diffusion Monte Carlo on cohesion (with LDA's fixed nodes, against r²SCAN+rVV10) run on SiB2CS2 (R-3m) finished: diffusion Monte Carlo correction to the cohesive energy = -0.15 eV per atom
diffusion Monte Carlo on cohesion (with LDA's fixed nodes, against r²SCAN+rVV10) run on PON (I212121) finished: diffusion Monte Carlo correction to the cohesive energy = -0.11 eV per atom
diffusion Monte Carlo on cohesion (with LDA's fixed nodes, against r²SCAN+rVV10) run on calcite-type magnesium carbonate finished: diffusion Monte Carlo correction to the cohesive energy = -0.15 eV per atom
diffusion Monte Carlo on cohesion (with LDA's fixed nodes, against r²SCAN) run on alpha-PbO2-type magnesium fluoride finished: diffusion Monte Carlo correction to the cohesive energy = 0.03 eV per atom
diffusion Monte Carlo on cohesion (with LDA's fixed nodes, against r²SCAN+rVV10) run on B3AsP2 (Imm2) finished: diffusion Monte Carlo correction to the cohesive energy = -0.20 eV per atom
diffusion Monte Carlo on cohesion (with LDA's fixed nodes, against r²SCAN+rVV10) run on Sr2MgP2 (Cmc21) finished: diffusion Monte Carlo correction to the cohesive energy = -0.29 eV per atom